DFT results

r2SCAN+rVV10 run on 1T-hafnium ditelluride, magnesium substitutional on hafnium, 1 in 9 finished: length of lattice vector a = 3.977 Å, c = 6.705 Å, average distance from the dopant site to its 6 nearest neighbors = 2.928 Å, relative change in mean atomic volume = -0.653 %
r²SCAN run on intermetallic Sr2IrPt3Ga4 in No. 21, tin substitutional on gallium (site 3 of 3), 1 in 12 finished: length of lattice vector a = 6.120 Å, b-axis length = 6.125 Å, c = 10.53 Å, average distance from the dopant site to its 5 nearest neighbors = 2.645 Å, relative change in mean atomic volume = 1.577 %
vdW-DF3-opt2 run on cesium platinum fluoride (CsPtF6) in No. 166, (11-20) facet, 12.0 Å film finished: vacuum work function = 8.04 eV
PBEsol run on intermetallic ScTi2Co3 in No. 123, (101) facet, 11.3 Å film finished: net spin moment = 0.14 μB per atom
PET-OMat-S (machine-learned potential) run on Ba2CaS3 in P-3m1, Cs substituting for Ba, 1 in 8 finished: ΔE_sub = 3.24 eV
PET-OMAD-S+D3(BJ) (machine-learned potential) run on Al2Se2Te in No. 109 finished: volume per atom = 26.2 Å³ per atom
r2SCAN0 run on Tb2Ba3O5Cl2 in No. 139 finished: computed occupied-unoccupied gap = 4.326 eV, largest local spin magnetic moment μ_spin = 5.884 Bohr magnetons
r²SCAN run on cubic double perovskite strontium aluminum niobate, lutetium substitutional on strontium, 1 in 8 (remark: doubtful) finished: net spin magnetization integrated over the cell = 0.329 Bohr magnetons, largest local spin magnetic moment μ_spin = 0.087 Bohr magnetons